Simulation summary

| formula | space group | case | theory | density of states within about 0.4 eV of the Fermi level [states/eV per atom] |
|---|---|---|---|---|
| Ni5Si2 (nickel silicide) | P2/m, monoclinic | Au(Ni) (11-fold site), 1 in every 20 substituted | HSE | 0.284 |